{"compound": "Hf2CS MAX phase", "system": "(0001) slab", "method": "r2SCAN", "workfunction [eV]": 5.19}
{"compound": "Pb5Bi3", "space_group": "I4/mcm", "system": "(001) surface", "method": "r2SCAN+rVV10", "workfunction [eV]": 3.91}
{"compound": "gamma titanium aluminide", "system": "(100) slab", "method": "r2SCAN", "workfunction [eV]": 4.38}
{"compound": "Ta2Nb2C3 (tantalum niobium carbide)", "space_group": "C2/m", "system": "(201) slab", "method": "r2SCAN", "workfunction [eV]": 3.48}